DFT results

Sn2GeSiC2N8 (No. 6)
functional: LAK
remark: doubtful: it includes the strain energy of another functional's geometry
energy of mixing from Sn2GeSi3N8 and Sn2GeC3N8 in the Pm structure: 7.334 meV/atom

zinc-blende tantalum monocarbide(110), 8.4 Å film
functional: GGA-PBEsol
density of states within about 0.2 eV of the Fermi level: 0.344 states/eV per atom

MoSeTe (P-3m1), sheet, 3 layers
functional: rev-vdW-DF2
computed smallest direct gap: 1.256 eV

Tl6TaNbSe8 (P-43m)
functional: PET-MAD-S 1.6 (machine-learned potential)
formation energy: -0.73 eV/atom

Sn2GeSi9 (No. 8)
functional: GGA-PBEsol
formation energy: 0.09 eV/atom

Ti2IrNiGe2(100) (No. 31), 7.7 Å film
functional: GGA-PBEsol
computed band gap: 0.00 eV

Sc2InAlN4 (No. 156), neutral Sc-on-Al antisite (Sc_Al), 32-atom cell
functional: GGA-PBEsol
computed widest gap near the Fermi level: 1.824 eV
computed gap between filled and empty levels: 1.824 eV

ordered Si0.5Ge0.25Sn0.25 (No. 156)
functional: HSE
computed widest gap near the Fermi level: 0.397 eV
computed gap between filled and empty levels: 0.397 eV

ordered Hf0.5Ti0.5O2 (No. 150)
functional: GGA-PBEsol
density: 3.104 g/cm³
mean distance to the nearest neighbour: 1.857 Å
lattice constant a: 5.976 Å
lattice constant c: 10.04 Å
mean distance from Hf to its 4 nearest neighbours: 1.931 Å
observed: Hf0.5Ti0.5O2 (Pbcn): density = 7.21 g/cm³

CdHgZnTe3(010) (No. 44), 4.6 Å film
functional: HSE06@PBE
computed band gap: 2.26 eV

NiO8Cl2 (No. 148), 2D form, 2 layers
functional: rev-vdW-DF2
largest spin moment on one atom: 1.584 μB

PtIr (R-3m), (11-20) surface, 8.2 Å film
functional: GGA-PBE
density of states within about 0.2 eV of the Fermi level: 1.405 states/eV per atom